formula; space group; case; experiment; method; calculated minimum direct band gap [eV]
MgCdTe2; P-4m2; -; -; PBEsol; 1.420
HfPtSe4; P2/m; -; -; r2SCAN+rVV10; 0.750
RbO3Cl; R3m; on the lattice of RbO3Br; -; GW (G0W0 from PBE); 8.716
AgLiTaNbO6; R3; -; -; HSE06@PBE; 3.979
Sr2TiSnO6; P4/mmm; -; -; PBE; 2.947
LiNbWO6; R3; -; -; HSE06@PBE; 4.576
Be2Zn3S4Se; R3m; -; -; HSEsol; 3.187
CdZnO2; Cmmm; on the lattice of MgZnO2; -; HSE06; 1.605
CdZn3Te4; Amm2; +1.6% uniaxial strain along [001]; -; HSE06@PBE; 1.578
Cs2Te; Fm-3m; -; Cs2Te (Pnma): band gap = 3.3 eV; AM05; 2.315
In2GaAl3N6; Cm; -0.75% biaxial strain in the (001) plane; -; HSE06@PBE; 2.905
calcium carbonate; Pnma; on the lattice of PbCO3; -; PW91; 4.078